Computed values

Crystal & Space group & Case & Method & Remark & E_f [eV] \\
\hline
Zr4CuC2N & R-3m & point defect V_Cu^0, 32-atom supercell, referenced to the pure elements & r2SCAN+D3(BJ)-ATM & - & 0.71 \\
ordered SnS0.2Te0.8 & C2/m & point defect V_Sn^0 (site 2 of 3), 30-atom supercell, referenced to the pure elements & r2SCAN+rVV10 & doubtful: the cells may differ in a second way, such as a distortion that only some of them made, so their differences needn't come from the stated change & 0.46 \\
TiMoSi & Pnma & neutral Mo-on-Si antisite, 24-atom cell, from the pure elements & HSE & doubtful: it includes the strain energy of another functional's geometry & 4.29 \\
In2GaAl3Sb6 & Pmm2 & point defect Sb_Al^0 (site 1 of 2), 48-atom supercell, referenced to the pure elements & r²SCAN & - & 1.88 \\
ordered In0.25Ga0.25Al0.5Sb & P-42m & point defect V_Sb^0, 32-atom supercell, referenced to the pure elements & r2SCAN+SOC & doubtful: it includes the strain energy of another functional's geometry & 0.40 \\
Pb5CdSe3Te3 & P1 & neutral Te-on-Pb antisite (next to 5 Se and 1 Te), 24-atom cell, from the pure elements & AM05 & doubtful: it includes the strain energy of another functional's geometry & 1.52 \\
Ti2Co & I4/mcm & point defect V_Ti^0, Co-rich environment, 24 atoms per supercell & r²SCAN & - & 2.12 \\
In5AlPSb5 & P1 & point defect O_i^0, 36-atom supercell, referenced to the pure elements & MS-B86bl & doubtful: it includes the strain energy of another functional's geometry & -1.98 \\
YAg7Al5 & C2 & point defect Ag_Al^0 (site 2 of 3), 26-atom supercell, referenced to the pure elements & MS0 & doubtful: it includes the strain energy of another functional's geometry & 0.30 \\
Pd12Ag3Ge & P4/mmm & point defect Ge_Ag^0 (site 2 of 2), 32-atom supercell, referenced to the pure elements & TM & doubtful: it includes the strain energy of another functional's geometry & -1.77 \\
Ca3Ni6Cu2Al & C2/m & point defect V_Cu^0, 36-atom supercell, referenced to the pure elements & GGA-PBEsol & - & 1.20 \\
CaNi8 & I4/mmm & point defect N_i^0, 27-atom supercell, referenced to the pure elements & GGA-PBEsol & - & -0.51 \\
CuHf2Bi3 & P-4m2 & point defect V_Bi^0 (5-fold site), 24-atom supercell, referenced to the pure elements & r2SCAN+SOC & doubtful: it includes the strain energy of another functional's geometry & 2.21 \\
V2W & Fd-3m & neutral V-on-W antisite, 24-atom cell, W-rich & MS0 & - & 0.22 \\
In3Ga3AlSb7 & P1 & point defect In_i^0, 28-atom supercell, referenced to the pure elements & r2SCAN+SOC & doubtful: it includes the strain energy of another functional's geometry & 1.94 \\
TiPd14Sn & P4/mmm & point defect V_Pd^0 (site 5 of 5), 32-atom supercell, referenced to the pure elements & HSE & doubtful: it includes the strain energy of another functional's geometry & 1.41 \\
Ca3ZnO4 & Cmmm & point defect V_O^0 (next to 5 Ca and 1 Zn), 32-atom supercell, referenced to the pure elements & SevenNet-0 (machine-learned potential) & - & 6.04 \\
LaZnSi & P63/mmc & point defect V_Zn^0, 24-atom supercell, referenced to the pure elements & LDA & doubtful: it includes the strain energy of another functional's geometry & 1.90 \\
Sc5Si2Bi & Fmmm & point defect V_Bi^0, 32-atom supercell, referenced to the pure elements & GGA-PBEsol & - & 3.71 \\
Pt5AlSn & P4/mmm & point defect Sn_Pt^0 (12-fold site), 28-atom supercell, referenced to the pure elements & HSE & doubtful: it includes the strain energy of another functional's geometry & -0.04 \\
Pb5SnSe3Te3 & Cm & neutral Se vacancy (site 1 of 3), 36-atom cell, from the pure elements & GGA-PBEsol & - & 2.31 \\
ordered In0.5Al0.5P0.5As0.5 & R3m & point defect Al_As^0 (next to 3 Al and 1 In), 32-atom supercell, referenced to the pure elements & LDA & doubtful: it includes the strain energy of another functional's geometry & 2.87 \\
InAlPSb & P3m1 & neutral P-on-Sb antisite, 36-atom cell, from the pure elements & r²SCAN & - & -0.84 \\
Ba2Rh3PdSb4 & P-4m2 & point defect V_Sb^0 (site 3 of 3), 30-atom supercell, referenced to the pure elements & r2SCAN+SOC & doubtful: it includes the strain energy of another functional's geometry & 2.47 \\
ScZrS & P4/nmm & point defect Sc_S^0, 24-atom supercell, referenced to the pure elements & r²SCAN & - & 5.66 \\
InGa4AlSb6 & Cm & point defect V_Sb^0 (site 2 of 4), 36-atom supercell, referenced to the pure elements & GGA-PBEsol & doubtful & 2.80 \\
YNbN2 & Pnma & neutral Nb vacancy, 32-atom cell, from the pure elements & r²SCAN & - & 3.21 \\
SrIrIn6 & Pmma & neutral Sr vacancy, 32-atom cell, from the pure elements & GGA-PBEsol & - & 2.23 \\
ordered Sn0.25Si0.75 & P-4m2 & point defect V_Si^0 (site 3 of 5), Sn-rich environment, 24 atoms per supercell & GGA-PBEsol & - & 2.16 \\
EuMg2Sb2 & P-3m1 & neutral Mg vacancy, 30-atom cell, from the pure elements & HSE & doubtful: it includes the strain energy of another functional's geometry & 2.95 \\
YCu3Al2 & P6/mmm & neutral Y interstitial, 54-atom cell, from the pure elements & r²SCAN & - & 1.64 \\
Ba9SrCa2 & P4/mmm & point defect V_Ba^0 (next to 4 Ba and 4 Ca), 24-atom supercell, referenced to the pure elements & r²SCAN & - & 1.31 \\